{"compound": "RbAg2ZrBr8", "space_group": "No. 2", "method": "r2SCAN+rVV10", "magnetic moment [μ_B/atom]": 0.0}
{"compound": "Ca3LaGe2", "space_group": "No. 26", "method": "r²SCAN", "magnetic moment [μ_B/atom]": 0.2}